## bare (0001) surface of β-Si3N4, band of the antisymmetric Si-N stretch of N bonded to three Si (mixed with the skeletal bend at Si bonded to four N; the lower in wavenumber of 2 such; one mode per cell) at the reacting site after the step SiMe3(NMe2) → SiMe3* + NMe2*, cell area 1.5 nm²
GGA-PBEsol results
remark: the product may have lower forms
average bond length for the stretching mode: 1.775 Å

## isolated slab with 6 metal-atom layers built from bulk P42/nmc ZrO2 in the (101) orientation, Miller indices referred to a 3.6 × 3.6 × 5.2 Å cell, clean surfaces, 1 Be substituting for Zr and 1 O vacancy per 45 Å² cell, dopants in the central layers
r2SCAN+rVV10 results
remark: not checked against measurements; the doped film is only metastable
mean change on doping in the bond vectors of cation layer 1, counted from the surface, mean of both faces: 0.17 Å
mean change on doping in the bond vectors of cation layer 2, counted from the surface, mean of both faces: 0.19 Å
mean change on doping in the bond vectors of cation layer 3, counted from the surface, mean of both faces: 0.37 Å

## pre-reaction adduct of Nb(N(CH3)2)5 and HCOOH on the gas-phase protolysis path yielding Nb(N(CH3)2)4(HCOO) + HN(CH3)2, calculated as a singlet
PBE0-D3(BJ)//ωB97X-D3(BJ) results
remark: not checked against measurements
H − H(separated reactants) at 298 K: -42.6 kJ/mol

## added Au atom in a-Al2O3, q = +2, midgap Fermi level, mean over the most stable site in each supercell
HSE06 on r2SCAN geometries results
remark: not checked against measurements; a learned potential made the glass
E_sol (ref. free Au atom): 1.33 eV

## clean h-La2O3(0001) surface, ordered monolayer of the amine C12H27N (R-NH2 → RNH2*, R = dodecyl), grafting density 4.99 molecules/nm², 2 per simulation cell
rev-vdW-DF2 results
remark: this kind of calculation missed its lab check; such changes were mostly too negative
WF shift vs. uncoated substrate (flat-band vacuum-level step): -1.42 eV

## freestanding (110)-oriented rutile GeO2 (P42/mnm) film 4 cation layers thick, 2×1 supercell, 4 HF adsorbed on each surface per 36 Å² cell
one-shot HSE06 on r2SCAN+rVV10 orbitals and geometries results
remark: not checked against measurements; some molecules are loosely bound and turn easily; sensitive to the arrangement of H
ionisation energy change ΔIE from the bare film (bulk band-edge reference, two-face average): -0.05 eV

## interstitial O near the interface of amorphous ZrO2 on amorphous Al2O3, 0.2 Å into the amorphous Al2O3 from interface 2, bonded to 1 Al + 1 O + 2 Zr at charge 0, bonded to 1 Al + 2 Zr at charge -2, Fermi level at the VBM of amorphous ZrO2, against O2 molecules
HISS results
remark: one site in one model; not converged with the cell's size; not checked against measurements
formation energy for a defect charge of -2: 5.91 eV

## GaF3(01-12), fivefold site, ligand transfer F* + SiCl4 → Cl* + SiFCl3, which hands Cl to a top Ga atom (originally bonded to 5 F), 2.01 nm² surface cell
rev-vdW-DF2//r2SCAN+rVV10 results
remark: r2SCAN+rVV10 missed its lab check on barriers; a more strongly bound state lies off this path
highest overall barrier between any state and a later state, with the desorption step counted: 0.38 eV

## Ge(111):H, reaction SiH3CH3(g) + H* → SiH2CH3* + H2(g) (exchange with a surface group; the two bonds swap partners) at a surface Ge atom, 1.25 nm² surface cell
r2SCAN+rVV10 results
product-state bond length of the newly formed Si–Ge bond: 2.38 Å

## Be diffusion along the coincidence interface of Rh(111) with O-terminated α-quartz SiO2(0001), coincidence-site match of 13:4 surface cells, θ = 13.9°, SiO2 strain -1.5%, -1.5%
GGA-PBEsol results
remark: the same calculation in r2SCAN missed its lab check; an idealized interface
E_m^[-101] (Be interstitial/interstitialcy): 1.39 eV
E_m^[1-21] (Be interstitial/interstitialcy): 1.39 eV

## amorphous In-Zn oxide (In:Zn = 1:2), Zn atom (bonded to 4 O at 1.92 to 2.00 Å) (the higher in coupling of 2 such), defect-free, quenched sample 3
LAK on r2SCAN geometries results
remark: such values missed their lab check; a learned potential made the glass
C_Q (e²qQ/h) of ⁶⁷Zn: 13.5 MHz

## a-In–Ga–Zn–O with cation ratio In:Ga:Zn = 1:3:6, O atom (bonded to 1 In and 2 Ga; 3.40 Å from the defect) at an O vacancy with one H 3.7 Å away (charge -1; as H on metal; the missing O was bonded to 1 Ga and 3 Zn; the metals nearest to the vacant site are Ga at 1.3 Å, Ga at 1.7 Å, Zn at 2.3 Å, Zn at 3.3 Å and Zn at 3.4 Å)
LAK on r2SCAN geometries results
remark: such values missed their lab check; a learned potential made the glass; metals trap two of the electrons, and in HSE06 such forms are almost never as stable as charge +1
¹⁷O NMR quadrupolar coupling parameter C_Q: 4.76 MHz